Relaxed structures from a DFT study of these cases:
- C on O's site with added F near the interface of amorphous SiO2 on amorphous InGaZnO4
- C on O's site near the interface of amorphous SiO2 on amorphous InGaZnO4

They can include metastable forms and reference structures, such as a clean host or a free molecule. Learned potentials proposed many of the starting structures, and made any amorphous part.

A periodic cell (CGa20In20O149Si35Zn20, charge +2), relaxed in HSE06:
245
Lattice="11 0 0 0 11 0 0 0 26.3236" pbc="T T T"
Si 9.345 10.075 0.101
O 6.704 1.806 0.335
Zn 0.619 5.667 0.272
O 7.682 9.971 0.314
O 4.644 10.226 0.324
O 1.994 2.299 0.53
O 4.623 3.646 0.513
O 1.702 7.381 0.488
O 9.877 0.535 0.561
Zn 8.744 2.15 0.625
O 1.888 10.255 0.594
Ga 6.272 0.106 0.791
O 9.718 5.895 0.768
In 5.504 5.658 0.881
O 10.141 8.983 0.998
O 6.84 7.298 1.25
In 0.846 0.811 1.508
Zn 2.844 3.644 1.763
In 8.985 7.425 1.79
Ga 0.976 8.685 1.77
O 1.124 4.704 1.95
O 8.992 3.283 2.123
Zn 4.405 9.586 2.436
O 4.405 5.521 2.6
O 6.08 10.944 2.597
Ga 10.654 3.731 2.71
O 2.57 8.595 2.778
O 10.959 7.469 2.976
O 0.554 10.274 3.011
O 3.403 0.118 3.063
O 0.384 2.069 3.06
O 6.074 3.05 3.067
Zn 3.559 7.055 3.428
O 8.326 8.542 3.422
In 4.833 1.502 3.5
O 3.266 2.953 3.491
Zn 7.882 2.708 3.61
Zn 6.65 7.5 3.556
Zn 0.913 5.883 3.661
Ga 5.439 4.584 3.826
O 4.986 8.329 3.847
Zn 7.497 10.341 3.883
O 6.967 5.669 4.039
Ga 2.166 10.137 3.993
O 8.511 0.947 4.161
O 10.482 4.7 4.269
In 10.574 0.808 4.551
In 10.048 8.306 4.682
O 2.478 6.195 4.811
Ga 2.571 2.297 5.057
O 1.693 0.669 5.193
O 4.776 4.565 5.528
O 6.723 9.773 5.54
O 4.353 1.737 5.586
O 7.262 3.202 5.638
O 2.567 9.174 5.582
O 10.569 10.004 5.702
Zn 4.863 8.953 5.797
In 7.892 5.288 5.865
Zn 10.846 3.902 6.029
O 8.677 7.304 6.021
O 1.885 3.628 6.15
O 0.274 7.34 6.118
Ga 2.066 7.499 6.135
O 10.252 2.083 6.187
Ga 3.171 4.976 6.342
In 8.081 1.43 6.533
Ga 7.35 8.496 6.665
Ga 5.636 3.472 6.793
O 5.841 7.46 6.796
O 9.566 5.007 7.105
In 1.552 10.53 7.058
Ga 4.439 0.849 7.222
Zn 9.498 10.475 7.311
O 2.911 6.475 7.384
O 4.47 10.07 7.363
Ga 10.164 6.738 7.452
O 5.981 1.777 7.689
O 6.677 4.869 7.675
O 2.714 1.203 7.847
O 3.961 3.884 7.891
O 0.023 0.045 8.342
Zn 10.439 1.888 8.283
O 8.583 2.405 8.413
Ga 2.43 2.897 8.497
Zn 5.665 6.737 8.537
C 8.197 8.597 8.472
O 1.975 9.033 8.522
O 9.371 8.118 8.644
O 0.649 3.331 8.806
Ga 7.823 3.965 8.838
O 0.377 6.242 8.789
In 2.258 7 9.403
O 7.54 9.08 9.43
In 3.939 9.688 9.372
Ga 6.335 1.405 9.579
O 4.322 7.714 9.621
Ga 10.773 4.744 9.652
O 4.739 0.554 9.836
Zn 4.707 4.13 9.887
O 8.924 4.955 9.923
O 6.452 3.257 9.969
Zn 0.878 9.681 10.104
O 3.107 2.938 10.272
O 6.274 6.191 10.442
O 3.46 5.557 10.58
O 7.573 0.713 10.706
O 2.662 10.203 11.021
O 10.393 10.494 10.972
O 1.349 7.945 11.121
In 8.472 9.857 11.144
In 3.236 1.146 11.311
O 0.48 4.968 11.342
Ga 7.908 5.84 11.273
Ga 4.737 6.773 11.381
O 9.704 2.478 11.548
Zn 2.29 4.233 11.525
O 8.954 7.236 11.774
In 7.682 2.504 11.923
Ga 10.667 0.977 12.05
O 1.323 1.755 12.146
O 4.693 8.435 12.226
O 5.635 2.206 12.274
In 0.119 6.891 12.414
O 7.5 4.542 12.528
Zn 10.509 3.845 12.663
In 2.67 8.907 12.854
O 7.561 9.518 12.92
O 4.56 5.687 13.091
O 3.581 1.097 13.368
O 2.172 6.844 13.447
O 9.894 0.03 13.519
O 2.449 4.175 13.473
Zn 8.496 7.894 13.603
Ga 5.708 9.166 13.636
Si 5.141 1.484 13.656
O 10.172 5.487 13.691
O 10.385 8.38 13.753
O 1.339 10.132 13.847
O 5.921 0.078 13.895
Si 3.116 5.613 13.928
In 5.989 4.311 13.968
Zn 7.883 0.133 14.113
O 8.198 2.066 14.091
In 1.9 2.164 14.169
O 10.82 2.689 14.215
Si 10.818 9.86 14.238
O 6.681 7.769 14.479
O 4.048 9.181 14.642
O 5.273 2.604 14.778
Si 9.436 2.544 15.053
Si 9.748 5.444 15.252
O 3.454 5.595 15.506
O 8.676 6.652 15.52
O 9.058 4.025 15.6
O 6.375 5.342 15.617
Si 7.032 6.763 15.72
O 10.345 9.993 15.799
O 2.097 2.038 16.125
O 0.072 5.653 16.13
Si 4.015 9.649 16.201
O 9.703 1.53 16.279
O 5.359 10.512 16.442
O 7.883 10.755 16.494
O 2.724 10.511 16.61
Si 9.498 10.993 16.733
Si 3.616 5.072 17.036
O 4.391 3.676 17.071
O 6.643 7.454 17.116
O 4.154 8.396 17.199
Si 6.51 0.129 17.349
Si 2.459 0.987 17.256
O 6.303 1.724 17.473
O 2.115 4.944 17.646
Si 0.603 5.503 17.634
Si 5.242 7.46 17.933
Si 4.959 2.494 17.986
O 4.5 6.038 17.992
O 3.782 1.396 18.115
O 1.251 0.899 18.321
O 0.576 6.99 18.278
O 9.889 10.758 18.266
O 10.602 4.542 18.473
O 6.539 10.473 18.831
Si 10.888 0.712 19.123
O 10.046 2.077 19.314
O 5.364 3.11 19.43
O 5.712 8.014 19.389
O 2.608 8.047 19.645
Si 10.332 3.591 19.743
Si 1.134 7.384 19.723
Si 5.863 9.534 19.954
O 4.336 9.927 20.341
O 3.118 4.106 20.398
O 0.161 8.441 20.459
O 0.234 0.067 20.554
O 9.086 4.151 20.649
O 1.253 6.048 20.615
O 0.645 3.526 20.676
Si 4.684 3.865 20.657
O 5.319 5.34 20.905
Si 3.334 8.789 20.887
Si 1.753 4.598 21.072
Si 0.621 9.726 21.338
O 6.655 9.611 21.351
O 2.187 9.564 21.719
O 4.056 7.632 21.797
O 4.857 2.965 21.995
Si 5.027 6.378 22.099
Si 8.76 3.915 22.204
O 7.436 3.045 22.445
O 6.469 6.939 22.538
O 1.925 4.69 22.673
O 10.864 9.749 22.748
O 6.044 0.78 22.787
Si 6.755 10.331 22.803
Si 6.037 2.375 22.911
O 10.05 3.245 22.9
O 8.903 8.012 22.879
O 8.55 5.342 23.041
O 8.352 10.612 22.962
Si 7.885 6.832 23.244
O 4.393 5.488 23.331
Si 9.424 9.486 23.349
Si 2.962 4.924 23.857
O 6.207 9.455 24.042
Si 10.571 3.233 24.426
O 5.728 2.772 24.456
O 0.748 2.127 24.581
O 2.987 3.51 24.675
O 2.461 6.141 24.829
O 7.674 6.845 24.87
O 9.613 9.565 24.943
O 3.031 0.749 25.044
O 10.947 4.718 24.98
O 3.003 8.935 25.036
Si 2.234 2.186 25.244
O 9.193 2.974 25.285
In 8.761 5.08 25.511
Si 2.908 7.441 25.697
In 6.36 8.317 25.698
Si 3.132 10.339 25.866
Si 5.912 3.11 26.008
O 6.887 4.424 26.196
O 4.479 7.189 26.165

A periodic cell (CGa20In20O149Si35Zn20, charge +2), relaxed in HSE06:
245
Lattice="11 0 0 0 11 0 0 0 26.3236" pbc="T T T"
Si 9.287 10.094 0.083
O 7.594 9.957 0.227
O 4.635 10.262 0.195
O 6.667 1.877 0.354
O 9.711 0.545 0.508
Zn 8.799 2.16 0.543
O 4.629 3.759 0.535
Zn 0.475 5.734 0.475
O 1.557 7.442 0.527
Ga 6.208 0.152 0.652
O 2.123 2.479 0.685
O 1.983 10.396 0.797
In 5.409 5.768 0.897
O 9.577 5.976 0.898
O 6.673 7.417 1.113
O 10.02 9.033 1.102
In 8.704 7.528 1.766
Ga 0.878 8.734 1.847
Zn 2.955 3.863 1.918
In 1.787 1.005 2.139
O 9.039 3.256 2.105
O 1.036 4.724 2.163
O 6.017 10.852 2.467
O 4.25 5.407 2.632
Zn 4.522 9.408 2.552
Ga 10.653 3.619 2.826
O 2.656 8.48 2.798
O 5.976 2.88 3.121
O 10.883 7.523 3.096
O 0.672 10.258 3.139
O 0.43 2.035 3.34
Zn 7.692 10.446 3.329
O 3.468 10.928 3.279
O 3.097 2.519 3.412
Zn 7.847 2.614 3.432
O 8.155 8.625 3.442
Zn 3.534 6.958 3.649
In 4.93 1.295 3.823
Ga 5.479 4.522 3.755
O 6.982 5.565 3.76
Zn 0.721 5.918 3.819
O 8.583 0.916 4.091
Ga 2.198 9.862 4.112
O 5.038 8.183 4.215
O 10.267 4.562 4.447
Zn 6.798 7.439 4.38
In 10.627 0.588 4.631
In 9.8 8.176 4.785
O 2.326 6.137 4.923
Ga 2.535 2.168 5.162
O 6.065 10.782 5.182
O 1.725 0.499 5.386
O 4.731 4.551 5.435
In 8.302 5.042 5.387
O 7.305 3.186 5.522
O 8.26 7.071 5.68
O 2.591 8.971 5.651
O 4.28 1.8 5.819
O 10.229 9.885 5.787
Zn 4.71 9.134 5.874
O 0.047 7.021 6.104
C 6.983 10.611 6.069
O 1.845 3.549 6.198
Zn 10.864 3.71 6.202
O 10.2 1.875 6.297
Ga 3.13 4.959 6.294
In 8.131 1.463 6.395
Ga 1.815 7.452 6.416
O 7.017 9.459 6.566
Ga 5.602 3.477 6.726
O 9.441 4.79 7.219
In 2.038 10.462 7.266
O 2.965 6.407 7.403
O 4.247 10.087 7.492
Ga 4.505 0.921 7.631
O 6.098 1.826 7.635
O 6.607 4.785 7.647
Ga 10.125 6.497 7.641
Zn 10.43 9.417 7.669
O 3.954 3.891 7.875
O 1.421 8.569 8.037
O 2.753 1.259 8.098
Ga 7.415 8.192 8.085
O 9.273 8.027 8.253
Zn 10.451 1.618 8.362
O 8.523 2.16 8.423
Ga 2.413 2.997 8.507
O 0.33 10.918 8.457
Ga 7.961 3.971 8.627
Zn 5.859 6.526 8.561
O 0.586 3.185 8.814
O 0.453 6.02 8.827
In 2.309 6.991 9.383
Ga 6.702 1.489 9.474
O 4.344 7.651 9.537
O 7.003 9.426 9.482
O 4.977 0.669 9.675
Ga 10.804 4.574 9.769
In 4.856 9.582 9.834
O 6.631 3.304 9.941
Zn 4.832 4.091 9.878
O 8.963 4.896 9.892
Zn 0.954 9.751 10.165
O 3.158 2.991 10.271
O 6.274 6.071 10.538
O 3.496 5.548 10.569
O 2.87 10.138 10.789
O 7.648 0.797 10.865
O 10.322 10.484 10.886
In 8.375 9.815 10.969
In 3.183 1.125 11.105
O 1.383 8.009 11.058
Ga 7.959 5.807 11.256
O 0.558 4.969 11.387
Ga 4.754 6.715 11.387
O 9.791 2.579 11.466
Zn 2.389 4.269 11.555
O 8.998 7.247 11.676
In 7.758 2.639 11.906
Ga 10.615 0.989 11.952
O 1.324 1.652 12.046
O 4.799 8.523 12.048
O 5.707 2.49 12.35
In 0.15 6.926 12.36
O 7.628 4.616 12.615
Zn 10.57 3.884 12.706
In 2.731 8.93 12.791
O 7.61 9.511 12.852
O 4.579 5.731 13.101
O 3.63 1.125 13.151
O 2.219 6.881 13.375
O 9.936 0.069 13.458
O 2.481 4.191 13.486
Zn 8.528 7.891 13.536
Si 5.151 1.55 13.578
Ga 5.789 9.212 13.559
O 5.964 0.145 13.699
O 10.246 5.543 13.683
O 10.415 8.41 13.682
O 1.375 10.148 13.749
Zn 7.931 0.184 13.946
In 5.988 4.253 13.94
Si 3.131 5.643 13.928
In 1.944 2.105 14.069
O 8.249 2.106 14.058
O 10.874 2.681 14.177
Si 10.849 9.889 14.167
O 6.682 7.769 14.401
O 4.11 9.217 14.524
O 5.175 2.566 14.8
Si 9.491 2.564 15.027
Si 9.78 5.487 15.232
O 8.676 6.675 15.447
O 3.433 5.668 15.505
O 9.125 4.049 15.565
O 6.381 5.339 15.555
Si 7.03 6.766 15.649
O 10.377 10.023 15.726
O 2.111 2.04 16.029
O 0.072 5.724 16.143
Si 4.072 9.694 16.099
O 9.75 1.549 16.248
O 5.409 10.576 16.299
O 2.769 10.54 16.489
O 7.911 10.796 16.452
Si 9.525 0.009 16.681
Si 3.606 5.131 17.035
O 4.387 3.741 17.062
O 6.659 7.456 17.05
O 4.212 8.456 17.106
Si 2.484 1.001 17.172
Si 6.525 0.19 17.269
O 6.315 1.785 17.411
O 2.11 4.992 17.648
Si 0.594 5.544 17.649
Si 4.966 2.537 17.945
Si 5.269 7.513 17.884
O 3.803 1.418 18.029
O 4.492 6.112 17.971
O 1.284 0.886 18.24
O 9.926 10.754 18.207
O 0.551 7.023 18.304
O 10.601 4.56 18.467
O 6.494 10.534 18.746
Si 10.928 0.709 19.064
O 10.094 2.078 19.256
O 5.735 8.086 19.33
O 5.355 3.126 19.407
O 2.587 8.111 19.625
Si 10.347 3.587 19.728
Si 1.135 7.407 19.744
Si 5.859 9.607 19.905
O 4.331 9.971 20.314
O 3.117 4.07 20.415
O 0.267 0.065 20.494
O 0.157 8.434 20.514
O 9.101 4.114 20.645
O 1.305 6.056 20.601
O 0.653 3.534 20.664
Si 4.692 3.88 20.65
O 5.278 5.377 20.879
Si 3.325 8.841 20.87
Si 1.761 4.597 21.081
O 6.684 9.745 21.278
Si 0.613 9.752 21.346
O 2.183 9.604 21.722
O 4.051 7.68 21.76
O 4.924 3.014 21.995
Si 5.002 6.417 22.079
Si 8.804 3.953 22.22
O 7.505 3.05 22.489
O 6.457 6.974 22.477
O 1.908 4.703 22.683
O 10.831 9.833 22.74
O 6.051 0.84 22.841
O 8.893 8.05 22.823
Si 6.733 10.379 22.778
Si 6.08 2.437 22.946
O 10.128 3.374 22.943
O 8.549 5.4 22.98
O 8.318 10.621 23.053
Si 7.873 6.872 23.191
O 4.351 5.564 23.329
Si 9.415 9.495 23.374
Si 2.916 5.018 23.88
O 6.085 9.445 23.916
O 5.747 2.887 24.473
Si 10.552 3.378 24.503
O 0.713 2.288 24.773
O 2.954 3.636 24.752
O 2.365 6.268 24.776
O 7.631 6.901 24.811
O 9.627 9.463 24.969
O 2.953 0.864 25.133
O 10.893 4.859 25.104
O 2.804 9.038 25.089
O 9.117 3.12 25.257
Si 2.216 2.323 25.384
In 8.706 5.203 25.557
In 6.234 8.374 25.599
Si 2.755 7.526 25.715
Si 3.073 10.427 25.908
Si 5.918 3.208 26.036
O 4.318 7.266 26.191
O 6.871 4.526 26.272

A periodic cell (CGa20In20O149Si35Zn20, charge +1, net moment 1 μB), relaxed in HSE06:
245
Lattice="11 0 0 0 11 0 0 0 26.3236" pbc="T T T"
Si 9.368 10.088 0.112
O 6.723 1.804 0.332
Zn 0.624 5.67 0.282
O 7.713 9.999 0.323
O 4.618 10.28 0.332
O 1.985 2.329 0.541
O 4.623 3.612 0.515
O 1.686 7.389 0.477
O 9.912 0.545 0.574
Zn 8.75 2.139 0.626
O 1.875 10.271 0.604
Ga 6.278 0.103 0.793
O 9.74 5.869 0.812
In 5.489 5.659 0.879
O 10.157 8.98 0.996
O 6.852 7.28 1.284
In 0.864 0.832 1.539
Zn 2.872 3.683 1.774
In 9.002 7.423 1.817
Ga 0.975 8.692 1.769
O 1.131 4.709 1.963
O 9 3.264 2.134
Zn 4.412 9.581 2.425
O 4.348 5.482 2.589
O 6.086 10.95 2.604
Ga 10.658 3.739 2.717
O 2.566 8.595 2.78
O 10.971 7.481 2.993
O 0.549 10.284 3.038
O 3.405 0.11 3.075
O 0.393 2.081 3.097
O 6.076 3.054 3.081
Zn 3.56 7.051 3.418
In 4.835 1.5 3.498
O 3.26 2.942 3.497
Zn 6.647 7.495 3.454
O 8.338 8.57 3.453
Zn 7.882 2.711 3.622
Zn 0.916 5.89 3.661
Ga 5.428 4.593 3.818
O 4.987 8.322 3.853
Zn 7.491 10.34 3.889
Ga 2.172 10.127 4
O 6.946 5.677 4.054
O 8.506 0.955 4.214
O 10.493 4.702 4.283
In 10.578 0.804 4.568
In 10.055 8.324 4.697
O 2.482 6.19 4.823
Ga 2.562 2.299 5.055
O 1.702 0.668 5.211
O 4.77 4.562 5.528
O 4.357 1.756 5.599
O 2.57 9.17 5.593
O 6.71 9.819 5.571
O 7.257 3.192 5.669
Zn 4.867 8.941 5.784
O 10.596 10.01 5.75
In 7.849 5.313 5.882
Zn 10.821 3.9 6.036
O 0.274 7.335 6.13
O 8.684 7.319 6.053
Ga 2.066 7.495 6.141
O 10.258 2.073 6.22
O 1.885 3.611 6.188
Ga 3.167 4.975 6.333
In 8.078 1.404 6.534
Ga 7.346 8.52 6.665
Ga 5.624 3.444 6.776
O 5.855 7.454 6.792
O 9.535 5.004 7.124
In 1.534 10.521 7.058
Ga 4.434 0.827 7.203
O 2.91 6.464 7.394
O 4.484 10.053 7.375
Zn 9.499 10.467 7.351
Ga 10.14 6.744 7.45
O 5.971 1.749 7.703
O 6.647 4.86 7.693
O 2.722 1.173 7.876
O 3.963 3.87 7.892
Zn 10.425 1.879 8.297
O 0.034 0.037 8.39
O 8.561 2.381 8.44
Ga 2.416 2.891 8.463
Zn 5.66 6.727 8.527
C 8.179 8.614 8.48
O 1.975 9.021 8.519
O 9.349 8.129 8.667
O 0.638 3.325 8.811
Ga 7.816 3.959 8.829
O 0.358 6.252 8.794
In 2.252 6.997 9.396
O 7.508 9.085 9.44
In 3.94 9.686 9.373
Ga 6.346 1.391 9.57
Ga 10.764 4.743 9.641
O 4.32 7.708 9.62
O 4.762 0.531 9.903
Zn 4.697 4.111 9.858
O 8.916 4.937 9.932
O 6.449 3.245 9.982
Zn 0.861 9.687 10.077
O 3.089 2.93 10.258
O 6.279 6.194 10.447
O 3.46 5.55 10.572
O 7.558 0.709 10.742
O 2.64 10.195 11.012
O 10.383 10.463 11.002
O 1.345 7.942 11.121
In 8.457 9.842 11.142
In 3.206 1.138 11.289
O 0.476 4.963 11.335
Ga 7.908 5.837 11.273
Ga 4.736 6.764 11.369
Zn 2.29 4.232 11.509
O 9.711 2.463 11.55
O 8.955 7.237 11.775
In 7.69 2.523 11.905
Ga 10.658 0.957 12.056
O 1.311 1.739 12.151
O 4.685 8.427 12.219
O 5.657 2.316 12.361
In 0.112 6.886 12.403
O 7.524 4.55 12.541
Zn 10.519 3.835 12.655
In 2.658 8.898 12.831
O 7.562 9.508 12.93
O 4.556 5.675 13.085
O 3.584 1.107 13.341
O 2.17 6.838 13.445
O 9.896 0.026 13.541
O 2.445 4.169 13.464
Zn 8.493 7.883 13.606
Ga 5.705 9.162 13.619
Si 5.133 1.494 13.679
O 10.184 5.476 13.688
O 10.384 8.369 13.761
O 5.919 0.084 13.857
In 5.966 4.253 13.934
Si 3.114 5.607 13.92
O 1.341 10.119 13.852
Zn 7.88 0.14 14.092
O 8.201 2.069 14.097
In 1.904 2.161 14.162
O 10.826 2.688 14.217
Si 10.821 9.848 14.245
O 6.662 7.753 14.466
O 4.051 9.189 14.63
O 5.235 2.574 14.841
Si 9.443 2.539 15.054
Si 9.748 5.438 15.243
O 3.443 5.589 15.501
O 8.661 6.636 15.494
O 9.072 4.018 15.612
O 6.366 5.308 15.576
Si 7.014 6.73 15.689
O 10.355 9.979 15.809
O 2.101 2.038 16.119
O 0.062 5.673 16.13
Si 4.028 9.657 16.186
O 9.718 1.523 16.279
O 5.367 10.531 16.418
O 7.89 10.759 16.489
O 2.736 10.514 16.603
Si 9.505 10.987 16.73
Si 3.606 5.074 17.033
O 4.386 3.684 17.088
O 6.641 7.413 17.095
O 4.175 8.411 17.189
Si 6.516 0.137 17.337
Si 2.468 0.988 17.25
O 6.312 1.732 17.478
O 2.104 4.944 17.64
Si 0.596 5.511 17.63
Si 5.248 7.457 17.921
Si 4.965 2.499 17.988
O 4.481 6.05 17.987
O 3.79 1.397 18.111
O 1.261 0.889 18.314
O 0.579 6.997 18.276
O 9.895 10.752 18.265
O 10.596 4.548 18.467
O 6.543 10.469 18.811
Si 10.898 0.707 19.117
O 10.059 2.074 19.296
O 5.373 3.112 19.433
O 5.733 8.01 19.372
O 2.619 8.046 19.64
Si 10.336 3.589 19.735
Si 1.144 7.386 19.721
Si 5.88 9.529 19.942
O 4.353 9.92 20.33
O 3.128 4.114 20.384
O 0.174 8.446 20.456
O 0.245 0.069 20.55
O 9.086 4.133 20.633
O 1.258 6.047 20.606
O 0.655 3.525 20.658
Si 4.692 3.871 20.66
O 5.331 5.343 20.909
Si 3.349 8.787 20.882
Si 1.761 4.597 21.063
O 6.685 9.613 21.327
Si 0.634 9.729 21.339
O 2.203 9.57 21.707
O 4.071 7.633 21.789
O 4.855 2.967 21.994
Si 5.041 6.38 22.109
Si 8.761 3.927 22.197
O 7.43 3.068 22.445
O 6.478 6.945 22.551
O 6.066 0.785 22.739
O 1.932 4.684 22.66
O 10.883 9.751 22.748
Si 6.782 10.338 22.782
Si 6.04 2.375 22.907
O 10.047 3.253 22.895
O 8.911 8.033 22.88
O 8.379 10.629 22.935
O 8.57 5.367 22.986
Si 7.906 6.839 23.246
O 4.392 5.489 23.327
Si 9.439 9.502 23.354
Si 2.952 4.946 23.857
O 6.241 9.463 24.016
Si 10.567 3.252 24.425
O 5.719 2.74 24.453
O 0.748 2.152 24.576
O 2.975 3.544 24.69
O 2.436 6.188 24.78
O 7.713 6.84 24.87
O 9.637 9.601 24.943
O 3.007 0.773 25.044
O 10.944 4.737 24.972
O 2.99 8.962 25.04
Si 2.225 2.213 25.258
O 9.196 2.982 25.288
In 8.761 5.085 25.558
Si 2.892 7.461 25.689
In 6.372 8.322 25.703
Si 3.119 10.366 25.875
Si 5.913 3.096 26.006
O 6.873 4.421 26.168
O 4.449 7.183 26.163

A periodic cell (Ga20In20O150Si35Zn20), relaxed in r2SCAN:
245
Lattice="11 0 0 0 11 0 0 0 26.3236" pbc="T T T"
Si 9.391 10.063 0.146
O 6.782 1.777 0.329
O 7.724 9.972 0.32
O 4.68 10.223 0.342
Zn 0.633 5.617 0.392
O 4.66 3.558 0.539
O 1.678 7.352 0.462
O 9.939 0.511 0.641
O 2.039 2.349 0.63
O 1.91 10.263 0.628
Zn 8.789 2.122 0.716
Ga 6.324 0.101 0.859
In 5.477 5.627 0.869
O 9.736 5.809 0.872
O 10.153 8.925 1.023
O 6.84 7.274 1.272
In 0.93 0.811 1.618
Ga 0.964 8.627 1.808
Zn 2.905 3.701 1.915
In 9.005 7.365 1.904
O 1.147 4.686 2.061
O 9.028 3.174 2.265
Zn 4.405 9.565 2.412
O 4.297 5.428 2.568
O 6.12 10.909 2.656
Ga 10.705 3.679 2.797
O 2.584 8.56 2.753
O 10.959 7.432 3.03
O 3.415 0.103 3.099
O 6.118 2.986 3.091
O 0.573 10.236 3.091
O 0.456 2.028 3.212
Zn 6.595 7.479 3.37
Zn 3.546 7.023 3.472
O 3.33 2.927 3.628
O 8.297 8.525 3.566
In 4.896 1.434 3.657
Zn 7.917 2.75 3.802
Ga 5.447 4.546 3.766
O 4.987 8.319 3.819
Zn 0.886 5.888 3.881
O 6.966 5.681 3.977
Ga 2.216 10.06 4.034
Zn 7.433 10.278 4.008
O 8.517 0.864 4.414
O 10.521 4.601 4.371
In 10.651 0.696 4.655
In 10.025 8.287 4.775
O 2.527 6.199 4.884
Ga 2.625 2.256 5.181
O 1.797 0.606 5.31
O 4.86 4.635 5.502
O 2.711 9.053 5.553
O 7.278 3.16 5.696
O 6.513 10.015 5.698
O 4.426 1.76 5.791
Zn 4.845 8.902 5.792
O 10.743 9.902 5.799
O 0.241 6.965 5.936
In 7.423 5.774 6.014
Zn 10.56 3.77 6.078
O 1.927 3.567 6.314
Ga 3.205 4.999 6.255
O 10.227 1.903 6.364
Ga 1.943 7.55 6.377
In 8.072 1.31 6.53
O 8.763 7.626 6.536
O 6.046 7.448 6.622
Ga 5.619 3.348 6.689
Ga 7.349 8.926 7.003
O 9.257 4.918 7.12
In 2.003 10.484 7.169
O 2.85 6.34 7.444
Ga 10.13 6.551 7.356
Ga 4.557 0.816 7.541
O 4.249 10.008 7.557
Zn 10.1 10.055 7.615
O 8.288 10.464 7.635
O 6.183 1.668 7.663
O 6.566 4.86 7.738
O 4.083 3.861 7.861
O 2.818 1.273 8.031
O 1.499 8.618 8.044
Ga 2.413 3.045 8.327
Zn 10.493 1.79 8.403
O 0.424 0.08 8.512
O 8.574 2.232 8.504
Zn 5.764 6.769 8.5
Ga 7.944 3.977 8.638
O 0.596 3.378 8.783
O 7.229 8.205 8.822
O 0.152 6.333 8.855
In 2.222 7.006 9.36
Ga 6.737 1.405 9.49
O 4.292 7.646 9.515
O 4.973 0.675 9.747
Ga 10.724 4.739 9.684
In 4.622 9.62 9.741
Zn 4.827 4.149 9.769
O 6.791 9.211 9.792
O 6.603 3.251 9.933
O 8.886 4.919 9.931
Zn 0.942 9.726 9.991
O 3.115 3.05 10.173
O 6.16 6.024 10.483
O 3.369 5.591 10.564
O 2.776 10.168 10.773
O 10.319 10.392 10.846
O 7.644 0.703 10.923
In 3.146 1.178 10.979
In 8.404 9.682 11.02
O 1.341 8.043 11.062
Ga 7.851 5.865 11.216
O 0.488 5.023 11.333
Ga 4.666 6.722 11.345
O 9.744 2.566 11.434
Zn 2.304 4.241 11.471
O 8.895 7.334 11.639
Ga 10.565 0.955 11.833
In 7.713 2.686 11.829
O 1.258 1.671 11.96
O 4.696 8.502 12.061
In 0.108 6.936 12.337
O 5.681 2.499 12.368
Zn 10.552 3.872 12.637
O 7.571 4.668 12.6
In 2.652 8.958 12.736
O 7.552 9.489 12.91
O 3.566 1.105 13.063
O 4.497 5.711 13.075
O 9.883 0.084 13.388
O 2.373 4.177 13.425
O 2.131 6.883 13.394
Ga 5.71 9.187 13.538
Si 5.066 1.532 13.553
O 10.186 5.535 13.649
Zn 8.469 7.87 13.563
O 5.879 0.128 13.7
O 10.36 8.421 13.664
O 1.326 10.196 13.75
Zn 7.855 0.232 13.767
In 5.897 4.223 13.883
Si 3.043 5.62 13.882
In 1.873 2.056 13.988
O 8.174 2.119 14.031
Si 10.789 9.915 14.122
O 10.818 2.698 14.161
O 6.571 7.692 14.353
O 4.037 9.203 14.529
O 5.039 2.539 14.79
Si 9.426 2.559 14.992
Si 9.714 5.469 15.194
O 8.601 6.659 15.415
O 6.321 5.266 15.545
O 3.362 5.614 15.471
O 9.055 4.041 15.552
Si 6.939 6.71 15.603
O 10.332 10.04 15.687
O 2.095 2.043 15.966
O 10.996 5.702 16.135
Si 4.007 9.671 16.095
O 9.671 1.551 16.232
O 5.359 10.526 16.324
O 2.708 10.53 16.494
O 7.875 10.73 16.5
Si 9.478 0.003 16.659
O 4.373 3.715 17.049
Si 3.552 5.08 16.994
O 6.57 7.419 17.004
Si 2.451 1.018 17.126
O 4.118 8.432 17.116
Si 6.49 0.14 17.274
O 6.296 1.742 17.386
O 2.055 4.904 17.615
Si 0.549 5.483 17.623
Si 4.953 2.505 17.915
Si 5.191 7.476 17.855
O 3.772 1.403 18.005
O 4.409 6.075 17.952
O 1.246 0.964 18.201
O 9.93 10.735 18.18
O 0.553 6.959 18.297
O 10.566 4.507 18.472
O 6.454 10.507 18.773
Si 10.919 0.691 19.044
O 10.046 2.029 19.309
O 5.694 8.027 19.303
O 5.369 3.08 19.381
O 2.607 8.005 19.645
Si 10.341 3.543 19.75
Si 1.132 7.338 19.74
Si 5.842 9.537 19.906
O 4.318 9.904 20.337
O 0.33 0.013 20.446
O 3.148 4.09 20.354
O 0.156 8.391 20.483
O 0.681 3.467 20.646
Si 4.717 3.845 20.624
O 1.256 5.998 20.625
O 9.121 4.097 20.689
O 5.356 5.321 20.87
Si 3.343 8.745 20.891
Si 1.783 4.545 21.061
O 6.674 9.602 21.284
Si 0.633 9.701 21.32
O 2.189 9.502 21.734
O 4.098 7.595 21.777
O 4.899 2.952 21.965
Si 5.077 6.343 22.093
Si 8.803 3.896 22.259
O 7.469 3.028 22.492
O 6.524 6.909 22.512
O 6.047 0.755 22.721
O 1.976 4.607 22.657
O 10.851 9.811 22.707
Si 6.754 10.3 22.763
Si 6.054 2.347 22.914
O 8.942 8.017 22.911
O 10.094 3.235 22.964
O 8.6 5.343 23.046
O 8.345 10.6 22.956
O 4.437 5.444 23.311
Si 7.923 6.828 23.275
Si 9.441 9.505 23.374
Si 2.983 4.937 23.857
O 6.198 9.399 23.973
O 5.717 2.699 24.458
Si 10.617 3.235 24.503
O 0.807 2.141 24.653
O 3.007 3.57 24.746
O 2.456 6.228 24.696
O 7.696 6.847 24.892
O 0 4.73 25.029
O 3.003 8.97 25.049
O 9.683 9.621 24.957
O 3.08 0.795 25.113
Si 2.284 2.232 25.346
O 9.247 2.955 25.366
In 8.78 5.079 25.576
Si 2.887 7.454 25.674
In 6.343 8.342 25.728
Si 3.156 10.36 25.907
Si 5.944 3.059 26.015
O 6.889 4.402 26.146
O 4.449 7.166 26.147
